{"formula": "orthorhombic Mo2TeI2", "sg": "Cmcm", "xc": "optB86b-vdW", "atomic volume [Å³ per atom]": 29.6}
{"formula": "Ba7Cu8IrSi16O48", "sg": "P1", "xc": "HSE06", "atomic volume [Å³ per atom]": 13.9}
{"formula": "hexagonal titanium silicide (Ti2Si)", "sg": "P6_3/mmc", "case": "O_i center", "xc": "r²SCAN", "E_bind (single O interstitial) [eV]": 2.88, "excess volume of the cell with one added O atom over the pristine cell [Å^3]": 8.6, "net spin moment change of the simulation cell after inserting one oxygen atom [μB]": 0.00}
{"formula": "wurtzite MgSe", "xc": "HSE06+D3", "E_f [eV atom⁻¹]": -1.41, "measured": "MgSe (phase not stated): formation enthalpy -1.41 eV/atom (298 K)"}